Compound	Space group	Method	Result
HgBiAs (mercury bismuth arsenide)	P3m1, #156	r2SCAN+rVV10	V/N 27.4 Å³/atom
Ca7Ga3N2 (calcium gallium nitride)	Cmmm, #65	r2SCAN	formation enthalpy -0.70 eV per atom
SrGa4O7	C2/c	HSE06 with independent particles, at long wavelengths	static-limit birefringence Δn(0) at the HSE06 independent-particle level 0.023; zero-frequency refractive index n(0) from HSE06 bands in the IPA 1.69
NaV3O7 (sodium vanadium oxide)	Pmmn, #59	r2SCAN+U	crystallographic density Dx 3.46 g/cm³; energy above the lowest-energy combination of other phases 36 meV/atom